Calculated properties

According to r2SCAN meta-GGA, CaAgSn in P-6m2 has a real part of the dielectric function at 633 nm of 20 and an imaginary part of the dielectric function at 633 nm of 23.

At the HSE06 hybrid DFT level, LaCu3P2 in C2/m shows a theoretical energy band gap of 0.00 eV.

According to r2SCAN meta-GGA, HPd3Tl in #221 has an average volume of palladium atoms by Bader partitioning of 15.9 Å³, an average volume of thallium atoms by Bader partitioning of 17.8 Å³ and an average volume of hydrogen atoms by Bader partitioning of 3.1 Å³.

According to HSE06 hybrid DFT, C6HOF5 in #14 has a theoretical energy band gap of 4.46 eV.

According to r2SCAN meta-GGA, BiO6TaTi in #163 has an energy above hull (E_hull) of 21 meV atom⁻¹, an E_coh per atom of 6.26 eV per atom, a theoretical density of 7.60 g/cm3 and a formation enthalpy with spin-orbit coupling of -2.643 eV per atom.

At the r2SCAN+rVV10 level, C8H10N4NiO6 in #14 shows a μ_0M_s of 0.092 T.

According to r2SCAN meta-GGA, Ca3Ge5Rh6 in #59 has a plasma energy of 2.97 eV, a √⟨v_F²⟩ of 4.29 ×10⁵ m/s, a ρλ of 25.3 ×10⁻¹⁶ Ω m², a ħω_p,min of 1.60 eV, a plasma frequency along the direction where it is highest of 4.11 eV and an electrical resistivity times electron mean free path (ρ·λ) for transport along the best axis of 13.7 ×10⁻¹⁶ Ω m².

At the r2SCAN+rVV10 level, Cl5K2Pu in #62 shows a magnetization M of 0.62 Bohr magnetons per atom.